First-principles data

compound & symmetry & method & E_form [eV atom⁻¹] \\
\hline
monoclinic AuRuF₇ & P2₁/m & HSE06+D3 & -1.4 \\
LiFe3Al4 & I4/mmm & DFT-PBEsol & -0.3 \\
cubic Sc₂RuAl & Fm-3m & DFT-r2SCAN & -0.6 \\
tetragonal beryllium diphosphide (BeP₂) & I-42d & r²SCAN+rVV10 & -0.3 \\